the reaction Rh(CH2CHCH)* → Rh* + CH2CHCH* on Rh(100) by rev-vdW-DF2 → Rh-C distance in the transition state (breaking bond) 2.49 Å, magnitude of the transition state's imaginary frequency (rigid slab) 210 cm-1, net Bader charge on the adsorbate in the transition state -0.27 e, zero-point correction to the forward barrier -0.03 eV